First-principles data

With DFT (PBEsol), we obtain for tetragonal TiNbRu2 (P4/mmm) a V/N of 14.7 Å^3/atom.